DFT results

Formula & Space group & System & Functional & Remark & Result \\
\hline
intermediate in the aqueous cleavage of the Si-Si bond of Si(OH)3-SiH3 (a cluster model of silicon) by HF with H3O⁺ & - & 3 further explicit waters, etchant at 1 mol/L, its parts already together, associative path; at this point: adduct & B3LYP-D4/C-PCM & - & Si-Si distance (bond to the leaving group) 2.355 Å; Si-F distance (new bond) 1.762 Å; angle between the new bond and the bond to the leaving group 86 degrees \\
the gas-phase dissociative ionization e⁻ + PtBr2(CO) → PtBr2⁺ + CO + 2 e⁻ & - & - & r2SCAN-D4//ωB97X-D3(BJ) & not checked against measurements; a ground state's spin is unsure & thermochemical threshold energy at 0 K 11.84 eV \\
reactant adduct of the vapor-phase abstraction step SnCl₂ + SiH₃ → SnCl + SiH₃Cl & - & doublet state & ωB97X-D3(BJ) & - & entropy at 298 K and 1 bar relative to the separated reactants -138.6 J/(mol K); Sn-Si distance (additional bond between the two reactants) 2.58 Å; Sn-Si Mayer bond order (additional bond between the two reactants) 0.85; total Hirshfeld charge on the first reactant's atoms -0.08 e; net spin population on the first reactant's atoms 0.77 \\
CdTe & F4̄3m & (111) ISF, 2% biaxial tensile strain in the plane & PBEsol on r2SCAN geometries & - & step in an electron's potential energy across the fault (going towards the cation face) 0.026 eV \\
Zr₂Al₃ & Fdd2 & geometry optimized at the r²SCAN level, axis convention c < a < b & PBEsol + Boltzmann transport with a constant mean free path & not checked against measurements & transverse orbital magnetoresistance Δρ/ρ (averaged over three axes, with field times mean free path at 100 T nm) 1.5 %; transverse orbital magnetoresistance Δρ/ρ (averaged over three axes, with field times mean free path at 1000 T nm) 43 %; longitudinal orbital magnetoresistance Δρ/ρ (averaged over three axes, with field times mean free path at 100 T nm) 0.55 %; longitudinal orbital magnetoresistance Δρ/ρ (averaged over three axes, with field times mean free path at 1000 T nm) 16 % \\
single Mo adatom on Mg-substituted Cu(111) (Mg in 1/4 of the top layer) & - & - & r2SCAN+rVV10 & the added element's arrangement is assumed & distance to the nearest Cu atom (at its lowest site) 2.58 Å; height above the clean surface's outermost atom (at its lowest site) 1.41 Å; Bader charge (at its lowest site) -0.06 e; magnitude of its Hirshfeld spin moment (at its lowest site) 3.94 μB \\
polar orthorhombic (Pca21) ZrO2 with Al on 6.25% of the cation sites and compensating vacancies on 1.56% of the O sites & - & (001) film at +2% biaxial strain, one quasi-random Zr30Al2O63 cell & r2SCAN+rVV10 & the polar phase is strongly distorted & volume per cation site 34.56 Å³; mean polar displacement of the anions from their fluorite sites 0.203 Å; mean in-plane stress (positive if tensile) 7.2 GPa \\
an isolated pair of neutral Tc and Tl atoms & - & lowest electronic state found, spin-unrestricted & scalar-relativistic CCSD(T) & unlike r2SCAN's & net number of unpaired spins (1.5 Å apart) 0.00 \\
H_O (one H on an O site) in amorphous In-Ga-Zn oxide with In:Ga:Zn = 2:1:3 & - & averaged across sites & HSE06 (relaxed in HSE06) & a learned potential made the glass; not checked against measurements; leaves out levels buried in the valence band, so may be too shallow; some of its traps are shallow in r2SCAN, and may ionise in a larger cell & filled Kohn-Sham defect level relative to the conduction band minimum (charge -1) -0.75 eV \\
sinoite (Si₂N₂O) & - & Sb substitutional on Si, most stable configuration of each charge state & hybrid DFT (HSE06) & the supercell may bias an open shell's anisotropy; not checked against measurements & transition level above the valence band top at a hydrostatic volume change of -1.5% (0/-1) 3.334 eV; transition level above the valence band top at a hydrostatic volume change of +1.5% (0/-1) 3.219 eV; transition level above the valence band top at -2% biaxial strain in the (001) plane (0/-1) 3.494 eV; transition level above the valence band top at +2% biaxial strain in the (001) plane (0/-1) 3.155 eV; transition level above the valence band top at -1% strain under uniaxial stress along [100] (0/-1) 3.324 eV; transition level above the valence band top at +1% strain under uniaxial stress along [100] (0/-1) 3.212 eV \\
single Cu adatom on Si-substituted Ta(110) (Si in 1/4 of the top layer) & - & - & transition-state theory on PBEsol with r2SCAN+rVV10's prefactor & not checked against measurements; the added element's arrangement is assumed; the prefactor is assumed, and may be tenfold off & rate per path of exchange with a surface atom (25 °C) 18 s⁻¹; rate per path of exchange with a surface atom (100 °C) 3400 s⁻¹; rate per path of exchange with a surface atom (250 °C) 1.4e+06 s⁻¹; rate per path of exchange with a surface atom (400 °C) 3.8e+07 s⁻¹ \\
the gas-phase dissociation WF2Cl2 → WF2Cl + Cl & - & - & B2GP-PLYP-D3(BJ)//ωB97X-D3(BJ) & not checked against measurements & bond dissociation energy at 0 K 3.76 eV \\